First-principles data

Task: estimate the r2SCAN+rVV10 result for C₂₄H₂₆N₂O₁₄Zn₂ (P1̄).
Answer: stiffness coefficient c45 -2.0 GPa, stiffness coefficient c46 -5.1 GPa and stiffness coefficient c56 -0.7 GPa

Q: What does r2SCAN meta-GGA give for Ce₂PrNd₃N₆ (C2/m)?
A: The Ce–N nearest-neighbor distance is 2.51 angstrom, the Nd–N nearest-neighbor distance is 2.53 angstrom and the Pr–N nearest-neighbor distance is 2.59 angstrom.

Task: estimate the r2SCAN meta-GGA result for In₂CrZr₂S₆ (C2/m).
Answer: Weiss temperature θW 0.73 K

Task: estimate the r2SCAN meta-GGA result for RhAu2Zn8 (C2/m).
Answer: stiffness coefficient c44 17.4 GPa, stiffness coefficient c55 40.3 GPa, stiffness coefficient c66 30.2 GPa, stiffness coefficient c15 -2.0 GPa, stiffness coefficient c25 -0.1 GPa and stiffness coefficient c35 10.8 GPa

Task: estimate the r2SCAN+U result for NiCo2F6 (P42/mnm).
Answer: magnitude of CQ(Co) 100 MHz and highest NQR transition frequency for Co 21.5 MHz

Task: estimate the r2SCAN meta-GGA result for SrRh₂Si (Pmmn).
Answer: L* value 76, CIE 1976 a* coordinate 2, CIELAB yellow-blue coordinate b* 6 and C*ab 7

Q: What does r2SCAN+rVV10 give for K2HfSnS4 (P2/m)?
A: The enthalpy of formation is -1.41 eV atom⁻¹.

Task: estimate the r2SCAN+rVV10 result for La₂RhTe (R3̄m).
Answer: density of electronic states at εF 0.63 per eV per atom

Q: What does r2SCAN meta-GGA give for Sr₂PdHfO₆ (P2₁/c)?
A: The effective electron mass along c* is 0.42 m_e, the electron effective mass along [100] is 0.62 m_e and the electron effective mass along b is 0.64 m_e.

Q: What does r2SCAN+U+rVV10 shifted to the HSE06 gap give for RbTl₂VCl₅ (Immm)?
A: The refractive index n (λ → ∞) is 1.88, the optical permittivity ε_opt is 3.53, the real part of the complex refractive index at 589 nm is 1.93, the zero-frequency electronic birefringence Δn(0) is 0.071, the birefringence at 589 nm is 0.083 and the νd is 25.

Task: estimate the r2SCAN meta-GGA result for Rh₂CuAl₃ (P4/mmm).
Answer: V/N 13.1 A^3/atom

Q: What does r2SCAN+rVV10 give for C6H4AgN3O3 (P-1)?
A: The N–H nearest-neighbor distance is 1.01 angstrom, the C–H nearest-neighbor distance is 1.08 angstrom, the C–O nearest-neighbor distance is 1.24 angstrom, the C–N nearest-neighbor distance is 1.33 angstrom and the Ag–O nearest-neighbor distance is 2.22 angstrom.